intermetallic Ba2AgZn6Ga (No. 12) was studied in r2SCAN meta-GGA, where its interband imaginary permittivity ε″ at 0.5 eV equals 82, its interband imaginary permittivity ε″ at 0.75 eV equals 59, its interband imaginary permittivity ε″ at 1 eV equals 40, its interband imaginary permittivity ε″ at 1.25 eV equals 30, its interband imaginary permittivity ε″ at 1.5 eV equals 22 and its interband imaginary permittivity ε″ at 2 eV equals 16.